Q: What does PBEsol on r2SCAN+rVV10 geometries give for the 8-formula-unit perovskite SrZrO3 cell containing 1 Bi and 1 Na in place of Sr atoms (zero-stress geometry in P1, lowest-energy atomic arrangement found, axes chosen so that apc ≤ bpc ≤ cpc) (remark: not checked against measurements; functionals give different space groups)?
A: The average sodium Born charge along a is 1.27 e, the average Z*bb(Na) is 1.14 e, the average Born effective charge of Na along the c axis is 1.17 e, the average zirconium Born charge along a is 5.97 e, the average Z*bb(Zr) is 5.86 e and the average Born effective charge of Zr along the c axis is 5.82 e.